Calculated properties

Compound  Symmetry  System  Method  Mean atomic volume [Å³ per atom]
HfZr2Pd  No. 123  -  SevenNet-0 (machine-learned potential)  20.9
InAlBP3  No. 8  -1.2% uniaxial deformation along [010]  r2SCAN  18.5
CaYIr4  No. 216  -  PET-MAD-S 1.6 (machine-learned potential)  17.8
TiCuRhGa  No. 216  -  PET-OMAD-S (machine-learned potential)  13.6
ordered AlAs0.2Sb0.8  No. 8  -  HISS+SOC  27.6
Sr4Cl3FAt4  I-42m  -  HSE06+D3  31.7
CdZn2S3  P3m1  +0.8% biaxial strain in the (11-20) plane  LDA  20.3
LiVN2  No. 122  -  revTPSS  11.2
MgHg6Te7  R3m  +1.6% uniaxial strain along [0001]  PBEsol  34.6
WAlS4  Cmmm  -  r2SCAN-L  19.0
HfGe  No. 194  -  rSCAN  19.6
ordered RbGaSi0.5Ge0.5  No. 187  -  PBEsol  28.9
Pb4GeS4Se  No. 160  -  PBEsol  24.8
CsH2N  No. 8  (100)-plane biaxial strain: +2%  vdW-DF2  20.3
Na2Pd3O4  No. 71  -2% uniaxial deformation along [001]  r2SCAN+D3(BJ)  11.8
PdNi3Si4  Amm2  -  SevenNet-0 (machine-learned potential)  12.4